{"compound": "ScFeBa2O6", "space_group": "Fm-3m, #225", "method": "r2SCAN+U", "band gap pressure coefficient [meV/GPa]": 40.3, "calculated band-gap deformation potential dE_g/d ln V [eV]": -6.05, "calculated a_V (lowest direct gap) [eV]": -5.49, "relative change in magnetic moment per unit volumetric strain, (dM/M)/(dV/V)": 0.89, "bulk modulus [GPa]": 150}
{"compound": "PtAsP", "space_group": "P213, #198", "method": "DFT (r2SCAN)", "band gap pressure coefficient [meV/GPa]": 30.8, "calculated band-gap deformation potential dE_g/d ln V [eV]": -5.26, "calculated a_V (lowest direct gap) [eV]": -3.37, "bulk modulus [GPa]": 171}